Computed values

- pristine Co(0001), ordered monolayer of the carboxylic acid C5H10O2 (R-COOH → RCOO* + ½ H2, R = butyl), 4.76 molecules per square nanometre, with 1 in the computational cell: BEEF-vdW on rev-vdW-DF2 geometries (remark: not checked against measurements; uncertain by about 0.2 μB) change in the ferromagnetic slab's spin moment on coating 0.0 μB per molecule